DFT results

| crystal | theory | remark | result |
|---|---|---|---|
| Nb single atom + V_Se(top) in free-standing InSe monolayer | RPBE on r²SCAN+rVV10 geometries | not checked against measurements; a trap on the path costs more to leave; from below, a trap on the path costs more to leave; the highest hop lies on one face, not in the crossing; assumes that the spin changes freely; this method shows no barrier at that structure | barrier to pass through the sheet from where it lands (from below) -0.01 eV |
| one F atom on free-standing monolayer h-BN with a four-atom hole (one N and its three neighbours) | HSE06-D3(BJ) on r²SCAN+rVV10 geometries | r2SCAN+rVV10 missed the one such barrier measured; bonds of the sheet break open; a lower site may be missing; only between two bound sites, not for getting free; leaving the opening costs more; partly strain, at r2SCAN+rVV10's lattice constant | barrier to pass through the sheet from where it lands 0.66 eV |
| Cd single atom + V_Se(top) + V_Se(bottom), nearest pair, in free-standing 1T-HfSe2 monolayer | rev-vdW-DF2 on r²SCAN+rVV10 geometries | not checked against measurements; the empty opening is metastable | barrier to pass through the sheet from where it lands 1.19 eV; barrier to pass through the sheet from its deepest site 1.19 eV |
| one calcium atom on an unsupported 1H-phase WSe2 monolayer with one selenium vacancy on the upper side | RPBE on r²SCAN+rVV10 geometries | not checked against measurements | barrier to pass through the sheet from where it lands (from above) 6.21 eV; barrier to pass through the sheet from where it lands (from below) 4.58 eV |